DFT results

triclinic ordered AgIn0.5Al0.5S0.5Se1.5 (P1) by optB86b-vdW+U → calculated VBM–CBM gap 0.68 eV
In7Te (Fm-3m), +1.6% uniaxial strain along [111], other dimensions held by r²SCAN → calculated VBM–CBM gap 0.00 eV